cubic Al (space group Fm$\bar{3}$m, cubic), substitutional Zn (Zn$_{Al}$) by RPBE (remark: the same calculation in PBEsol missed its lab check) → one third of the trace of the isotropic elastic dipole tensor, Tr(P)/3 (positive if the defect expands the lattice) -0.4 eV
rock-salt MgO, Ge substitutional on Mg (Ge$_{Mg}$), in its lowest form at each charge by HSE (remark: not checked against measurements) → elastic dipole P at charge 0, with P$_{ij}$ = P δ$_{ij}$ (positive for expansion of the host) 9.9 eV
diamond cubic Si (space group Fd$\bar{3}$m, cubic), substitutional S (S$_{Si}$), in its lowest form at each charge by DD-r2SCAN → elastic dipole P at charge 0, with P$_{ij}$ = P δ$_{ij}$ (positive for expansion of the host) -0.7 eV
zinc-blende SiGe, Ga substitutional on Si (Ga$_{Si}$), an ordered alloy, in its lowest form at each charge by r²SCAN (remark: not checked against measurements) → elastic dipole P at charge -1, Fermi level at the valence band maximum, with P$_{ij}$ = P δ$_{ij}$ (positive for expansion of the host) 1.6 eV